- hexagonal Hf<sub>2</sub>SiN (space group P6<sub>3</sub>/mmc): r²SCAN bulk modulus 187 GPa
- KCa2LaF8 (space group P4/mmm): r²SCAN density 3.77 g cm⁻³, energy relative to competing phases 40 meV atom⁻¹, atomization energy per atom 5.43 eV/atom
- cubic ThPtSn (space group F-43m): r2SCAN+rVV10 density 11.68 g cm⁻³, energy relative to competing phases -90 meV atom⁻¹, atomization energy per atom 6.47 eV/atom
- orthorhombic RbCu<sub>2</sub>TaS<sub>4</sub> (space group Ama2): derived from AMSET without the carriers' screening of phonons (r2SCAN's bands fitted to HSE06's, with spin-orbit coupling), and from the phonons' Boltzmann equation (r2SCAN) figure of merit zT at 600 K and optimal electron doping, with κ<sub>l</sub> scaled from its 300 K value 0.344